compound	symmetry	system	method	volume [Å³/atom]
GaSc₅N₆	C2/m	-	PET-MAD-S 1.6 (machine-learned potential)	11.0
In2GaAlO6	Cm	+0.75% uniaxial strain along [010]	DFT-LDA	11.0